Computed values

At the r²SCAN level, hexagonal KIBr2 in P63/mmc shows a volume of 49 Å^3/atom.